First-principles data

With rev-vdW-DF2, we obtain for an ordered monolayer of the alkyne C8H6 (R-C≡CH → RCC* + ½ H2, R = phenyl) on bare Mo(110) surface (packing density 4.09 molecules/nm², 2 per supercell) (remark: not checked against measurements) a SAM formation energy per molecule vs the unfunctionalized surface and gas-phase precursor (negative if exothermic) of -3.71 eV, an area-normalised energy of reaction between the uncoated substrate and the vapour (negative when exothermic) of -15.2 eV/nm² and a φ (uncoated substrate) of 4.84 eV.
Calculations on an ordered monolayer of the thiol C11H24S (R-SH → RS* + H*, R = undecyl, H* on a surface anion) on clean monoclinic HfO₂(1̄11) (packing density 4.58 molecules/nm², 2 per supercell) with optB88-vdW on rev-vdW-DF2 geometries (remark: not checked against measurements; protons moved, so the layer isn't quite the equation's product) yield a SAM formation energy per molecule vs the unfunctionalized surface and gas-phase precursor (negative if exothermic) of -2.43 eV.
With rev-vdW-DF2, we obtain for an ordered monolayer of the carboxylic acid C11H5F17O2 (R-COOH → RCOO* + ½ H2, R = 1H,1H,2H,2H-perfluorodecyl) on bare Cu(100) (2.63 molecules per nm², 1 per cell) (remark: not checked against measurements) a SAM formation energy per molecule vs the unfunctionalized surface and gas-phase precursor (negative if exothermic) of -1.54 eV, an area-normalised energy of reaction between the uncoated substrate and the vapour (negative when exothermic) of -4.1 eV/nm² and a φ (uncoated substrate) of 4.81 eV.
Calculations on an ordered monolayer of the alcohol C12H26O (R-OH → RO* + H*, R = dodecyl, H* on a surface anion) on bare α-Al2O3(0001) (5.11 molecules per nm², 1 per cell) with rev-vdW-DF2 (remark: not checked against measurements) yield a SAM formation energy per molecule vs the unfunctionalized surface and gas-phase precursor (negative if exothermic) of -2.52 eV and an area-normalised energy of reaction between the uncoated substrate and the vapour (negative when exothermic) of -12.9 eV/nm².
Calculations on an ordered monolayer of the phosphonic acid C12H11O3P (R-PO(OH)2 → RPO3H* + ½ H2, R = biphenyl-4-yl) on bare Ru(0001) surface (packing density 3.17 molecules/nm², 1 per supercell) with rev-vdW-DF2 (remark: not checked against measurements) yield a SAM formation energy per molecule vs the unfunctionalized surface and gas-phase precursor (negative if exothermic) of -2.55 eV, an area-normalised energy of reaction between the uncoated substrate and the vapour (negative when exothermic) of -8.1 eV/nm² and a φ (uncoated substrate) of 5.38 eV.